First-principles data

Cs2TlIrCl6 [Fm-3m] was studied in HSE06, where its ΔE_f equals -1.37 eV/atom.